{"formula": "formation of H2O and Si(OH)3(OSiH3) from H2O2 and Si(OH)3(SiH3) in aqueous solution", "case": "1 M undissociated species in pure water, implicit solvent only", "xc": "ωB97M-V/C-PCM//B3LYP-D4", "remark": "checked against only a few measurements", "Gibbs energy of reaction at 25 °C [kJ/mol]": -549.1}
{"formula": "reaction HF + Zr(OH)3(OSi(OH)3) → SiF(OH)3 + Zr(OH)4 in aqueous solution", "case": "1 M undissociated species in pure water, implicit solvent only", "xc": "DLPNO-CCSD(T)/CBS//B3LYP-D4 plus ωB97M-V/SMD solvation", "remark": "checked against only a few measurements; the continuum hydrates HF too weakly", "Gibbs energy of reaction at 25 °C [kJ/mol]": -19.3}
{"formula": "formation of GeF(OH)3 and SH(GeH3) from HF and Ge(OH)3(SGeH3) in aqueous solution", "case": "1 M undissociated species in pure water, implicit solvent only", "xc": "ωB97M-V/SMD//B3LYP-D4", "remark": "checked against only a few measurements; the continuum hydrates HF too weakly", "Gibbs energy of reaction at 25 °C [kJ/mol]": -20.0, "electronic energy of reaction [kJ/mol]": -3.0}
{"formula": "formation of H2O and SiH(OH)2(OGeH3) from H2O2 and SiH(OH)2(GeH3) in aqueous solution", "case": "1 M undissociated species in pure water, implicit solvent only", "xc": "LC-ωPBE-D3(BJ)/SMD//B3LYP-D4", "remark": "checked against only a few measurements", "Gibbs energy of reaction at 25 °C [kJ/mol]": -467.4}
{"formula": "aqueous reaction HF + H3FO6Si4 (SMILES F[Si]12O[SiH]3O[SiH](O[SiH](O3)O1)O2) → H4F2O6Si4 (SMILES O[SiH]1O[SiH]2O[SiH](O1)O[Si](F)(F)O2)", "case": "1 M undissociated species in pure water, implicit solvent only", "xc": "r²SCAN-D4/SMD//B3LYP-D4", "remark": "checked against only a few measurements; the continuum hydrates HF too weakly", "Gibbs energy of reaction at 25 °C [kJ/mol]": -89.4}
{"formula": "the aqueous reaction H2O + Si(OH)2(CH2SiH3)2 → SiH3(CH3) + Si(OH)3(CH2SiH3)", "case": "undissociated molecules at 1 mol/L in pure water, no explicit solvent", "xc": "DLPNO-CCSD(T)/CBS//B3LYP-D4 plus ωB97M-V/SMD solvation", "remark": "checked against only a few measurements", "Gibbs energy of reaction at 25 °C [kJ/mol]": -97.0}
{"formula": "aqueous reaction H2O + H15FOSi10 (SMILES O[Si]1(F)[SiH]2[SiH2][SiH]3[SiH2][SiH]([SiH2]2)[SiH2][SiH]1[SiH2]3) → H17FO2Si10 (SMILES O[Si](O)(F)[SiH]1[SiH2][SiH]2[SiH2][SiH2][SiH2][SiH]([SiH2]2)[SiH2]1)", "case": "1 M undissociated species in pure water, implicit solvent only", "xc": "ωB97M-V/SMD//B3LYP-D4", "remark": "checked against only a few measurements", "Gibbs energy of reaction at 25 °C [kJ/mol]": -79.3, "electronic energy of reaction [kJ/mol]": -103.6}
{"formula": "conversion of Ga(OH)2(NHGa(OH)2(H2O))(H2O) into Ga(OH)2(NH2)(H2O) and GaBr(OH)2(H2O) by reaction with HBr in water", "case": "1 M undissociated species in pure water, implicit solvent only", "xc": "LC-ωPBE-D3(BJ)/SMD//B3LYP-D4", "remark": "checked against only a few measurements", "Gibbs energy of reaction at 25 °C [kJ/mol]": -81.8}